Computed values

## rearranged form of bare C54-TiSi2(001), after adsorbing 15.3 H per nm², removal of one surface atom as Ti(g), 1.57 nm² supercell
RPBE//r2SCAN+rVV10 results
remark: not checked against measurements; a rebuilt layer, which a real surface needn't reach; an upper bound
removal energy (at the easiest site found, with any ligands taken from the surface): 6.54 eV

## surface formed by adsorbing 10.6 Cl per nm² on clean NiSi(010) (Miller indices in the Pnma cell whose shortest axis is b), removal of one surface atom as SiCl4(g), 1.13 nm² supercell
rev-vdW-DF2//r2SCAN+rVV10 results
remark: not checked against measurements; a rebuilt layer, which a real surface needn't reach; an upper bound; the starting surface has a lower form
removal energy (at the easiest site found, with any ligands taken from the surface): 1.60 eV